Computed values

Formula, Space group, Theory, Result
PuCsH2Cl8, "P-1, #2", r2SCAN+rVV10, first-neighbor distance r(H–Cl) 1.30 angstrom; first-neighbor distance r(Pu–Cl) 2.49 angstrom; first-neighbor distance r(Cs–Cl) 3.62 angstrom
SnV3S6, P63/mcm, r²SCAN, first-neighbor distance r(V–S) 2.37 angstrom; first-neighbor distance r(Sn–S) 2.84 angstrom